{"formula": "4H-SiC", "case": "O_C-Al_Si, 4H phase, q = -1, Si and C lattice sites with 4 Si–C distances of 1.88–1.89 Å and 4 C–Si distances of 1.88–1.90 Å, respectively", "xc": "r²SCAN", "remark": "such values missed their lab check; the frozen core may make Si's shifts 10 to 20% too large", "initial-state Si 2p binding-energy shift from the perfect crystal (one atom 2.3 Å from the defect's centre, the lower in value of 2 sorts there) [eV]": 0.28, "initial-state Si 2p binding-energy shift from the perfect crystal (one atom 2.3 Å from the defect's centre, the higher in value of 2 sorts there) [eV]": 0.44, "initial-state Si 2p binding-energy shift from the perfect crystal (one atom 2.7 Å from the defect's centre) [eV]": -1.45, "initial-state Si 2p binding-energy shift from the perfect crystal (one atom 2.9 Å from the defect's centre) [eV]": -0.44, "initial-state Si 2p binding-energy shift from the perfect crystal (one atom 3.2 Å from the defect's centre) [eV]": -0.43, "initial-state Si 2p binding-energy shift from the perfect crystal (one atom 3.5 Å from the defect's centre) [eV]": -0.57}